First-principles data

scattering in proportion to the density of states in r²SCAN with spin-orbit coupling predicts that Ge2MoN4 [P-6m2] (temperature: 300, doping: 20) has a thermoelectric power for 10²⁰ electrons/cm³ at room temperature assuming a relaxation time inversely proportional to the density of states of -65 uV/K and a Seebeck coefficient at room temperature and a hole concentration of 10²⁰ cm⁻³ (scattering rate proportional to the DOS) of 111 uV/K.

scattering in proportion to the density of states in r²SCAN with spin-orbit coupling predicts that tetragonal Hf2Ni2AlSb [#122] (temperature: 300, doping: 20) has a thermoelectric power for 10²⁰ electrons/cm³ at room temperature assuming a relaxation time inversely proportional to the density of states of -102 uV/K and a Seebeck coefficient at room temperature and a hole concentration of 10²⁰ cm⁻³ (scattering rate proportional to the DOS) of 186 uV/K.